We ran r2SCAN+rVV10 on the band of the bend of OH bonded to two Al (mixed with the Al-O stretch of OH bonded to two Al; the 3rd highest in wavenumber of 3 such; one mode per cell) at the reacting site after the step Ru(chd)(CO)3 → Ru(chd)(CO)2* + CO (chd = 1,3-cyclohexadiene) on hydroxylated α-Al2O3(0001), with 15.3 bridging OH per nm² (1.4 nm² cell) (remark: not checked against measurements; the product may have lower forms; less sure, as it couples to atoms that were held) and found that its per-cell infrared absorption intensity for light polarized normal to the surface is 0.2 km/mol.
We ran r2SCAN+rVV10 on the band of the antisymmetric Si-C stretch of CH3 bonded to Si (mixed with the rock of CH3 bonded to Si; 2 modes per cell) at the reacting site before the step SiMe3* → SiMe2* + Me* (earlier: SiMe3(NMe2) dissociates at its bond to NMe2) on clean Al(111) (1.1 nm² cell) (remark: not checked against measurements) and found that its per-cell infrared absorption intensity for light polarized normal to the surface is 1.3 km/mol.
We ran r2SCAN+rVV10 on the band of the skeletal bend at N bonded to two C and Ta (mixed with the Ta-N stretch of N bonded to two C and Ta; rock of CH3 bonded to N; one mode per cell) at the reacting site after the step Ta(NMe2)5 → Ta(NMe2)4* + NMe2* on clean Ru(0001) (1.0 nm² cell) (remark: not checked against measurements; the product may have lower forms) and found that its per-cell infrared absorption intensity for light polarized normal to the surface is 7.8 km/mol.
We ran DFT (PBEsol) on the band of the bend of CH bonded to two C and Ru (mixed with the C-C stretch of CH bonded to two C and Ru; the 2nd highest in wavenumber of 5 such; 2 modes per cell) at the reacting site after the step Si-H* + Ru(EtCp)(dmpd) → Si-Ru(EtCp)* + Hdmpd (dmpd = 2,4-dimethylpentadienyl) on Si(100)-(2×1):H with one H bonded to each Si of every dimer (1.2 nm² cell) (remark: not checked against measurements; the product may have lower forms) and found that its per-cell infrared absorption intensity for light polarized normal to the surface is 0.1 km/mol.
We ran r2SCAN+rVV10 on the band of the Si-O stretch of OH bonded to Si (mixed with the bend of OH bonded to Si; motion of the slab's own bonds; the lower in wavenumber of 2 such; one mode per cell) at the reacting site before the step O-MoOCl3* + H → O-MoOCl2* + HCl (earlier: MoOCl4 binds at O-H and loses Cl as HCl) on Q³ α-cristobalite SiO₂(101) surface (4.9 SiOH nm⁻²) (1.6 nm² cell) (remark: not checked against measurements; less sure, as it couples to atoms that were held) and found that its per-cell infrared absorption intensity for light polarized normal to the surface is 8.9 km/mol.
When the band of the antisymmetric deformation of CH3 bonded to N (the higher in wavenumber of 2 such; 2 modes per cell) at the reacting site after the step SiMe3(NMe2) → SiMe3* + NMe2* on bare Mo(110) (1.1 nm² cell) is calculated with rev-vdW-DF2 (remark: not checked against measurements; the product may have lower forms), the per-cell infrared absorption intensity for light polarized normal to the surface is 5.5 km/mol.
We ran DFT (PBEsol) on the band of the antisymmetric N-H stretch of hydrogen-bonded NH2 bonded to Si (one mode per cell) at the reacting site after the step N-H* + HfCl4 → N-HfCl3* + HCl on β-Si₃N₄(101̄0) surface terminated with 4.5 NH₂ and 4.5 NH per nm² (1.3 nm² cell) (remark: not checked against measurements; the product may have lower forms; rough, from few k-points) and found that its absolute IR intensity A per cell (E ∥ surface, both directions summed) is 77 km/mol.
We ran rev-vdW-DF2 on the band of the O-H stretch of weakly hydrogen-bonded OH bonded to Si (6 modes per cell) at the reacting site after the step O-H* + MoO2Cl2 → O-MoO2Cl* + HCl on 4H-SiC(0001), with one OH on each top Si atom (1.0 nm² cell) (remark: not checked against measurements; an idealized termination; the product may have lower forms) and found that its per-cell infrared absorption intensity for light polarized normal to the surface is 90 km/mol.
When the band of the O-H stretch of OH bonded to Hf (one mode per cell) at the reacting site before the step O-H* + SiMe3(NMe2) → O-SiMe3* + HNMe2 on (1̄11) facet of monoclinic HfO₂ hydroxylated to 2.3 terminal and 2.3 bridging OH sites per nm² (1.3 nm² cell) is calculated with DFT (PBEsol) (remark: not checked against measurements), the per-cell infrared absorption intensity for light polarized normal to the surface is 10 km/mol.
We ran rev-vdW-DF2 on the band of the torsion of SiH bonded to Ge (mixed with the bend of H bonded to Ge and Si; one mode per cell) at the reacting site after the step SiH3* → SiH* + H2(g) (at two bonded surface atoms (Ge-SiH3 and Ge-H)) on Ge(110) surface with all other sites capped by H (1.4 nm² cell) (remark: not checked against measurements; the product may have lower forms) and found that its per-cell infrared absorption intensity for light polarized normal to the surface is 0.2 km/mol.
When the band of the bend of OH bonded to Ga and In (the 3rd highest in wavenumber of 3 such; one mode per cell) at the reacting site after the step O-H* + MoO2Cl2 → O-MoO2Cl* + HCl on amorphous InGaZnO₄ surface model (OH coverage = 6.9 nm⁻²) (1.2 nm² cell) is calculated with DFT (PBEsol) (remark: not checked against measurements; one small patch, and a learned potential made the glass; the product may have lower forms), the per-cell infrared absorption intensity for light polarized normal to the surface is 4.0 km/mol.
When the band of the symmetric Co-Mo stretch of Mo bonded to Cl, four Co and two O (mixed with the motion of the slab's own bonds; one mode per cell) at the reacting site after the step MoO2Cl2 → MoO2Cl* + Cl* on bare Co(0001) (0.8 nm² cell) is calculated with DFT (PBEsol) (remark: not checked against measurements; the product may have lower forms; less sure, as it couples to atoms that were held), the per-cell infrared absorption intensity for light polarized normal to the surface is 0.0 km/mol.
When the band of the bend of NH bonded to three Ti (the 3rd highest in wavenumber of 3 such; 11 modes per cell) on TiN(111) capped by a complete NH layer at the positions of the next N layer (0.9 nm² cell) is calculated with r2SCAN+rVV10 (remark: not checked against measurements; an idealized termination), the per-cell infrared absorption intensity for light polarized normal to the surface is 0.0 km/mol.